First-principles data

Task: estimate the r²SCAN result for Fe2PtPdNi4 [Pmm2].
Answer: DOS within ~0.2 eV of E_F 0.622 states/eV per atom, spin polarisation near the Fermi level -55.18 % and maximum local spin moment 3.322 μ_B

Q: What does HSE give for MgCdC2N4 [R-3m] (on the lattice of MgZnC2N4)?
A: The calculated minimum direct band gap is 4.528 eV and the hole effective mass (harmonic mean over directions) is 0.981 m_e.

Q: What does GGA-PBEsol give for zirconium tritelluride (ZrTe3) [P4/nmm]?
A: The ΔH_f is -0.42 eV atom⁻¹.

Q: What does r2SCAN+rVV10 give for Ta4ReTe10 [Cm] (-1% biaxial strain parallel to (001))?
A: The DOS within ~0.4 eV of E_F is 0.461 states/eV per atom, the elastic strain energy is 1.627 meV per atom and the average in-plane stress (σ_xx + σ_yy)/2 (tensile > 0) is -0.938 GPa.

Q: What does r²SCAN give for matlockite-type CaFCl (-1.2% biaxial strain parallel to (001)) (remark: without LO-TO splitting)?
A: The highest-frequency Γ mode without LO–TO splitting is 356 cm-1.

Q: What does HSE give for PdTa2Te5Se [Cm]?
A: The DOS within ~0.2 eV of E_F is 0.138 states/eV per atom.

Q: What does GGA-PBEsol give for CoNi4 [I4/mmm]?
A: The DOS within ~0.2 eV of E_F is 1.327 states/eV per atom, the spin polarisation near the Fermi level is -75.73 %, the maximum local spin moment is 1.664 μ_B and the orbital magnetic moment μ_L of the most magnetic species is 0.077 μ_B.

Q: What does GGA-PBEsol give for Ti2Co3Ge [P63/mmc] (remark: without LO-TO splitting)?
A: The highest-frequency Γ mode without LO–TO splitting is 396 cm-1.

Q: What does revTPSS give for silicon carbide (SiC) [P3m1] (ε_biax = +2% in the (11-20) plane, all other strains zero)?
A: The effective mass of electrons is 0.34 m_e.
Measurements on unstrained SiC (α, P63mc) find an electron mass of 0.6 m_e (averaged effective mass).

Task: estimate the HSE result for davemaoite (calcium metasilicate) [Pm-3m] (9 GPa).
Answer: effective mass of electrons 0.40 m_e

Task: estimate the WC result for SrLa2SnO6 [R-3].
Answer: minimum optical phonon frequency ω_min at the Γ point (imaginary modes negative) 121.3 cm-1

Task: estimate the mBEEF result for Ta3Ru4Cu [Pmmm].
Answer: calculated band gap 0.00 eV

Q: What does r²SCAN give for Sn4CGe3 [P3m1] (+1.8% shear deformation between [0001] and [1-100])?
A: The average nearest-neighbour interatomic distance is 2.450 Å, the minimum distance from Ge to its nearest neighbors is 2.497 Å and the longest Ge–neighbour distance in the first coordination sphere is 2.670 Å.

Task: estimate the rSCAN result for Ca3GeO5 [P-43m] (on the lattice of Sr3GeO5).
Answer: effective mass of electrons 0.40 m_e

Q: What does HSE give for In3S4 [Cmmm] (uniaxial strain ∥ [010]: -3%, transverse dimensions constant)?
A: The calculated band gap is 0.00 eV.

Task: estimate the LDA result for Ni5GaP [P4/mmm] (ε_biax = +2% in the (100) plane, all other strains zero).
Answer: DOS within ~0.2 eV of E_F 0.184 states/eV per atom, elastic strain energy 13.17 meV per atom and average in-plane stress (σ_xx + σ_yy)/2 (tensile > 0) 9.217 GPa

Task: estimate the HSE result for LiPtPd2 [P4/mmm].
Answer: ΔH_f -0.37 eV atom⁻¹

Task: estimate the B3LYP result for Na2ZnSnTe4 [I-4].
Answer: calculated band gap 2.30 eV

Q: What does SevenNet-0 (machine-learned potential) give for HfCuCd [P-62m] (remark: doubtful: it relaxed to a cell whose proportions differ from the given one's by over 8%)?
A: The V/N is 18.0 A^3/atom.

Q: What does rev-vdW-DF2 give for manganese disulfide (MnS2) [Fmm2]?
A: The ρ_calc is 4.105 g/cm^3, the average nearest-neighbour interatomic distance is 2.268 Å, the unit cell dimension a is 3.086 Å, the unit cell dimension b is 11.79 Å, the c-axis length is 5.295 Å and the average nearest-neighbor distance at the 6-coordinate Mn site is 2.271 Å.
Measurements on MnS2 (hauerite, Pa-3) find a density of 3.46 g/cm³ (specific gravity).

Q: What does HISS give for C12H4N2Te2 [P-1]?
A: The calculated minimum direct band gap is 1.256 eV.

Q: What does PET-OMat-S (machine-learned potential) give for Zr4NiGaN2 [P-6m2]?
A: The ΔH_f is -1.08 eV atom⁻¹.

Task: estimate the SCAN result for YAuO2 [P63/mmc].
Answer: V/N 16.4 A^3/atom

Task: estimate the r²SCAN result for Au2Al2C3 [R3m] (at 1.5 GPa).
Answer: V/N 13.2 A^3/atom

Q: What does r²SCAN give for Fe13Co2 [C2/m]?
A: The V/N is 11.6 A^3/atom.

Task: estimate the GGA-PBEsol result for La2FeHgO6 [R-3] (remark: doubtful).
Answer: V/N 13.1 A^3/atom

Task: estimate the PET-OMat-S (machine-learned potential) result for Mn2CoPt2Ni3 [Amm2].
Answer: minimum optical phonon frequency ω_min at the Γ point (imaginary modes negative) 98.45 cm-1

Task: estimate the GGA-PBEsol result for Mg3Ga2O6 [R3m].
Answer: ΔH_f -2.30 eV atom⁻¹

Q: What does revTPSS give for MgSn3O4 [P4mm]?
A: The effective mass of electrons is 0.44 m_e.

Task: estimate the WC result for MgLaFe2Sb2 [P-3m1] (remark: doubtful).
Answer: V/N 20.7 A^3/atom

Q: What does WC give for V7Rh [I4/mmm]?
A: The DOS within ~0.2 eV of E_F is 0.886 states/eV per atom.

Q: What does GGA-PBEsol give for AuAlS2 [P42/m] (remark: doubtful: it relaxed to a cell whose proportions differ from the given one's by over 8%)?
A: The Debye temperature Θ_D from the average sound velocity is 145.3 K.